With PBEsol+DMFT, we obtain for Pt(Fe) in FeAl [No. 221] (x_Pt = 25%) (remark: doubtful: the result may owe much to the strain of another method's geometry) a largest lasting moment of a d shell in the paramagnet of 0.695 μB and a largest instantaneous moment of a d shell of 1.789 μB.
With HSE06, we obtain for Co(Mo)^× in MoCo5PtAl [No. 38] (supercell of 32 atoms) a density of states within about 0.4 eV of the Fermi level of 0.364 states/eV per atom, a spin polarisation near the Fermi level of -5.67 %, a net spin moment of the cell of 35.87 μB and a largest spin moment on one atom of 2.162 μB.
With r2SCAN, we obtain for a (010)-oriented surface of IrSn4 [No. 68] (film thickness 5.7 Å) a surface energy of 0.60 J/m2.
With r2SCAN, we obtain for Ge(W) (5-fold site) in triclinic La2W2O9 (site fraction 1/4) (remark: doubtful: two programs disagree under PBEsol) a substitution energy of 6.38 eV.